The (11-20) surface of PdNi [R-3m] (5.3 Å film) was studied in GGA-PBE (remark: doubtful: it includes the strain energy of another functional's geometry), where its surface energy γ equals 1.92 J/m^2.
Measurements on Co (Fm-3m) find a mean surface energy of 1.95 J/m² (solid at melting point). A (111)-oriented surface of fcc cobalt (14.0 Å slab) was studied in WC (remark: doubtful: it includes the strain energy of another functional's geometry), where its surface energy γ equals 2.42 J/m^2.